{"formula": "o-Hf0.5Zr0.5O2(100) on a-SiO2", "case": "Si atom (bonded to 4 O at 1.59 to 1.80 Å; 2.7 Å from the defect's centre; 4.5 Å into the amorphous SiO2 from the interface) at an O vacancy (charge +2; 5.7 Å into the amorphous SiO2 from the interface) in a stack", "xc": "PBEsol ΔSCF on HSE06 geometries", "remark": "atoms' shifts narrowly missed their lab check; one small model of the interface; the alloy is an ordered stand-in; includes a wider rearrangement of the stack; the frozen core made Si's shifts 12% too large in test molecules", "Si 2p CLS vs. the same atom with the defect absent [eV]": 1.17, "initial-state part of the defect-induced Si 2p BE shift (same atom, with vs. without the defect) [eV]": 1.38, "final-state component of the Si 2p CLS vs. the same atom in the defect-free cell [eV]": -0.21}
{"formula": "α-Al2O3", "sg": "R-3c", "case": "C on Al's site next to a vacancy of O, net spin 0 μB at charge +3 and 1 μB at charge +2, in a metastable form at charge +3", "xc": "DD-r2SCAN", "remark": "one charge is never the lowest (negative U); the carrier changes its orbital on the way; from an extrapolated curve; such barriers missed their lab check, and real ones can be far lower", "E_b,n (classical, CC diagram, q = +3 before capture) [eV]": 1.05}
{"formula": "bare amorphous InGaZnO4", "case": "band of the antisymmetric deformation of CH3 bonded to two Zn (2 modes per cell) at the reacting site after the step AlMe2* → AlMe* + Me* (earlier: AlMe3 monomer dissociates at its bond to Me), 1.2 nm² surface cell", "xc": "GGA-PBEsol", "remark": "not checked against measurements; one small patch, and a learned potential made the glass; the product may have lower forms; rough, from few k-points", "IR intensity per cell summed over both in-plane directions [km/mol]": 9.0}
{"formula": "the transition state of the gas-phase abstraction Cu(P(CH3)3)Cp + Cl → Cu(P(CH2)(CH3)2)Cp + HCl", "case": "doublet path", "xc": "ωB97X-D3(BJ)", "modulus of the imaginary frequency ω‡ [cm-1]": 1006, "overall charge on the first reactant's atoms by Hirshfeld (stockholder) partitioning [e]": 0.24, "spin density summed over the first reactant's atoms": 0.70}